HISS predicts that Cr on Hf's site in monoclinic HfO2 (P21/c) (net spin 1 μB at charge +1 and 2 μB at charge 0) (remark: such values missed their lab check) has an E_rel (q = +1, from the q = 0 geometry) of 1.09 eV, a Huang–Rhys S of the final charge state +1 after a vertical transition at the geometry of charge state 0 of 30, an energy of the effective phonon mode at charge +1, 1D configuration coordinate for the +1/0 transition of 30 meV, an E_rel (q = 0, from the q = +1 geometry) of 1.44 eV, a Huang–Rhys S of the final charge state 0 after a vertical transition at the geometry of charge state +1 of 43 and an energy of the effective phonon mode at charge 0, 1D configuration coordinate for the +1/0 transition of 29 meV.
rev-vdW-DF2 predicts that Ru(tmm) adsorbed on Ru(0001) (tmm: trimethylenemethane) has a nearest-neighbor distance from adsorbate Ru to surface Ru of 2.31 angstrom, a shortest C-Ru distance (adsorbate C, surface Ru) of 2.19 angstrom, a r(Ru–C) within the adsorbate of 2.12 angstrom and a length of the C–C bond in the adsorbed state of 1.47 angstrom.
DFT (r2SCAN) gives a Zn atom (bonded to 4 O; 2.99 Å from the defect) at an O vacancy holding two H (charge +2; as one H on metal and a hydroxyl; the missing O was bonded to 1 In and 3 Zn; nearest metals Zn at 1.7 Å, Zn at 2.2 Å, Zn at 2.2 Å, In at 2.5 Å and Zn at 3.0 Å) in amorphous oxide with a metal composition of In:Ga:Zn = 2:1:3 (remark: such values missed their lab check; a learned potential made the glass; the sign means little, as η is near 1) a ⁶⁷Zn C_Q of -17.9 MHz and an electric-field-gradient (EFG) asymmetry η of 0.90.
hybrid DFT (HSE06) gives polar o-Hf0.5Zr0.5O2 co-doped with cation-site V (12.5%) and anion-site N (6.25%) (zero pressure, one Hf14Zr14V4O60N4 SQS) (remark: not checked against measurements; the polar phase is strongly distorted) a cell parameter a of 5.330 angstrom, a b-axis lattice parameter of 5.007 angstrom and a c-axis length of 5.070 angstrom.
ωB97M-V/C-PCM//B3LYP-D4 predicts that Si–O bond cleavage in Si(OSiH3)F2-OSiH3 (SiO2 cluster model) by HO2⁻ in aqueous solution with the anion's O–O bond left intact (plus 3 explicit H2O, etchant conc. 1 M, proceeding associatively) (remark: this method missed its lab check) has a relative Gibbs energy of the pre-reactive complex (25 °C, separated reactants as zero) of 23.5 kJ mol⁻¹, a Gibbs free energy of the first intermediate (adduct) relative to the separated reactants at 25 °C of -35.4 kJ mol⁻¹, a G(TS2) − ΣG(isolated reactants) for the Si–O bond-forming step at 25 °C of -13.0 kJ mol⁻¹, a ΔG(IM2) relative to isolated reactants (adduct, T = 25 °C) of -15.1 kJ mol⁻¹, a TS3 Gibbs energy vs. free reactants (3 H transfers, 25 °C) of 27.8 kJ mol⁻¹ and a relative Gibbs energy of intermediate 3 (adduct, 25 °C, separated reactants = 0) of 0.4 kJ mol⁻¹.
LAK on r2SCAN geometries predicts that an O atom (bonded to 4 Zn; 3.88 Å from the defect) at interstitial H (charge -1; as a hydroxyl; nearest metals Zn at 2.4 Å, Zn at 2.4 Å, Zn at 2.4 Å, Ga at 2.9 Å and Zn at 2.9 Å) in a-Ga-Zn-O (cation ratio Ga:Zn = 1:5) (remark: such values missed their lab check; a learned potential made the glass; metals trap two of the electrons, and in HSE06 such forms are almost never as stable as charge +1) has an electric quadrupole coupling constant C_Q of the O-17 nucleus of 1.60 MHz.
r2SCAN-D4//ωB97X-D3(BJ) gives the homogeneous gas reaction in which WF6 and BCl3 swap ligands to yield WClF5 and BCl2F (remark: not checked against measurements) an enthalpy of the singlet transition state for step 1 of 2 relative to the separated reactants at 298 K of 74.7 kJ mol⁻¹.
r2SCAN+rVV10 gives the reaction In (adatom) + Si (top layer) → In (top layer) + Si (adatom) (an adatom's exchange into the top layer) on clean silicon (001) 2×1 surface under an equibiaxial in-plane strain of −1.5% (2.29 nm² simulation cell) (remark: not checked against measurements) an energy of the products relative to the reactants of 0.96 eV.
r2SCAN-D4//ωB97X-D3(BJ) predicts that the gas-phase dissociative ionization e⁻ + HfF3(NH2) → HfF3 + NH2⁺ + 2 e⁻ (remark: not checked against measurements) has an E_th (thermochemical, 0 K) of 15.54 eV.
rev-vdW-DF2//r2SCAN+rVV10 predicts that HCl adsorbed on Si(111), with one CH3 on each top Si atom (coverage 0.87 per nm², intact) (remark: not checked against measurements) has an energy of adsorption, negative when adsorption is favorable of -0.13 eV.
transition-state theory on r2SCAN+rVV10 predicts that octylphosphonic acid adsorbed on amorphous SiO2 with 4.1 OH per nm² (2.90 nm² cell) (remark: not checked against measurements; one patch of a glass that a learned potential made; the slab has a lower form) has an Arrhenius desorption activation energy of the intact molecule at 250 °C of 1.71 eV, a log10 of the prefactor of molecular desorption in s⁻¹ at 250 °C of 21.3, a lg(k_des/s⁻¹), molecular desorption, T = 150 °C of 0.9, a lg(k_des/s⁻¹), molecular desorption, T = 250 °C of 4.8, a lg(k_des/s⁻¹), molecular desorption, T = 350 °C of 7.4 and a lg(k_des/s⁻¹), molecular desorption, T = 450 °C of 9.3.
r2SCAN + T-matrix and Boltzmann transport gives a germanium dopant on an aluminum site in wurtzite AlN (defect charge +1, conc. 1E20 cm-3, w/o free-carrier scattering, directional avg.) (remark: this method missed its lab check on dopants that give free carriers; the defect's scattering is probably a little low) a 300 K lattice thermal conductivity with phonon MFPs boundary-limited to 20 nm of 30.8 W/m-K, a 300 K lattice thermal conductivity with phonon MFPs boundary-limited to 100 nm of 67.5 W/m-K and a 300 K lattice thermal conductivity with phonon MFPs boundary-limited to 1000 nm of 119 W/m-K.
LAK on r2SCAN geometries gives Hf-doped ZnO (P63mc, 2.78% of Zn sites substituted, 1.2×10²¹ cm⁻³) (neutral dopants arranged periodically, fixed undoped r2SCAN cell, without spin-orbit interaction) (remark: the same calculation in HSE06 missed its lab check) a theoretical bandgap shift of the undoped host with the same number of added electrons and a uniform compensating background of -0.022 eV, an optical band gap widening (undoped host, same electron concentration, jellium background) of 1.842 eV, an electron effective mass from the plasma frequency (undoped host in jellium, same n) of 0.561 m0 and an unscreened plasma energy E_p of the undoped host with an equal conduction-electron density on a uniform positive background of 2.41 eV.
B3LYP-D4/C-PCM gives the intermediate in the aqueous cleavage of the Si-H bond of Si(SiH3)3-H (a cluster model of silicon) by OH⁻ (3 further explicit waters, etchant at 1 mol/L, associative path; at this point: adduct) a Si(central)–H(leaving) bond length of 1.498 angstrom, a new Si–O bond length of 1.845 angstrom and an angle between the newly formed bond and the leaving-group bond of 92 °.
hybrid DFT (HSE06) predicts that an O vacancy near the interface of monoclinic HfO2(001) on amorphous SiO2 (5.9 Å into the monoclinic HfO2 from interface 1, total charge 0, reaction: among the atoms of the O vacancy + H2, a step that breaks Hf-H, Hf-H and Hf-H and forms Hf-H and Hf-H) (remark: one path at one site in one model; a more direct path may be much lower; not checked against measurements) has an E_TS relative to neutral site + H2(g) of -0.63 eV.
B2GP-PLYP-D3(BJ)//ωB97X-D3(BJ) gives the gas-phase dissociation TaF5(NHMe2) → TaF4(NHMe2) + F (remark: not checked against measurements) a bond cleavage energy at 0 K of 6.35 eV.
scalar-relativistic ωB97M-V gives an isolated Ni⁰–La⁰ atom pair (lowest state found, head-on (180° c.m. scattering), c.m. energies) (remark: not checked against measurements) a turning-point distance for a collision energy of 1000 eV of 0.635 angstrom and a turning-point distance for a collision energy of 3000 eV of 0.4554 angstrom.
LC-ωPBE-D3(BJ)/SMD//B3LYP-D4 gives the aqueous cleavage of the Si-O bond of Si(CH3)3-OSi(OH)3 (a cluster model of a silylated oxide or low-k film) by H2SO4 (adduct-free direct pathway, 1 M etchant as a preformed complex, 3 added explicit waters) (remark: this method missed its lab check; the change with temperature is unreliable) a base-10 logarithm of the per-bond Eyring rate in s⁻¹ at 80 °C and a pre-associated etchant concentration of 1 mol L⁻¹ of -3.7 and a base-10 logarithm of the per-bond Eyring rate in s⁻¹ at 160 °C and a pre-associated etchant concentration of 1 mol L⁻¹ of -2.4.
HSE06 on r2SCAN geometries predicts that P-substituted Ge (Fd-3m, dopant site fraction 3.12%, dopant density 1.4×10²¹ cm⁻³) (neutral dopants in a periodic supercell, undoped r2SCAN lattice parameters, without SOC, CBM taken at L) (remark: not checked against measurements) has a height of the Fermi level above the conduction band bottom for rigid-band doping of the pure crystal to the same free-electron density of 0.520 eV and a rigid-band DOS at E_F of the host at the same n-type carrier concentration of 7.2e+21 per eV per cm³.
rev-vdW-DF2 on r2SCAN+rVV10 geometries predicts that one H2O molecule in borophosphosilicate glass with three B and two P to 14 Si (modelled as Si28B6P4O75) (at one cell's lowest site, centred 2.81 Å from the nearest atom of the undisturbed glass, closest contact H to O 1.88 Å) (remark: not checked against measurements; the glass is a bond-switching model) has a gas insertion energy E_ins (w.r.t. the free gas, negative for binding) of -0.56 eV.
ωB97X-D3(BJ) gives the reactant complex of the gas-phase abstraction TiBr4 + SiCl3 → TiBr3 + SiBrCl3 (doublet) a S − S(separated reactants) at 298 K and 1 bar of -171.4 J/(mol K), an additional inter-reactant Ti–Si bond distance of 2.82 angstrom, a Mayer bond index of the additional Ti–Si bond joining the two reactants of 0.39, a Hirshfeld charge of the first reactant fragment of -0.01 e and a fragment spin population of reactant 1 of 0.50.
rev-vdW-DF2//r2SCAN+rVV10 predicts that the reaction O-H* + MoCl5 → O-MoCl4* + HCl on amorphous TiO2 with 4.1 OH per nm² (1.46 nm² cell) (remark: not checked against measurements; one patch of a glass that a learned potential made) has an E(adsorbed products) − E(separated reactants) of -1.50 eV, a ΔE_r for non-interacting reactants going to non-interacting products of -1.15 eV and a desorption energy E_des of the gas-phase product of 0.35 eV.
r2SCAN+rVV10 gives SiCl4 adsorbed on GaN(0001) with OH on 3/4 of the top Ga atoms and H2O on the remaining 1/4 (coverage 0.95 × 10¹⁴ cm⁻², molecular state) (remark: partly dissociated, with a bond stretched by over 18%; the slab has an unscreened polarization field; the surface is metastable, as it has a lower form; at best metastable, as a reacted form is lower in r2SCAN+rVV10; a bond of the surface opens) a shortest adsorbate–surface Si–O distance of 1.60 angstrom, a minimum H-bond length, surface O-H···Cl (H···acceptor distance) of 1.91 angstrom and a largest change in d(Si–Cl) from the free to the adsorbed molecule of 0.366 angstrom.
HSE06 ΔSCF on r2SCAN+rVV10 geometries predicts that an N atom (bonded to 2 H and C, and to Al of the surface) of intact adsorbed aniline on clean α-Al2O3(0001) slab (adsorption density 0.73 nm⁻²) (remark: not checked against measurements) has a N 1s photoemission binding-energy shift ΔE_b from the N site bonded to 2 H and C in an isolated aniline molecule of 1.75 eV.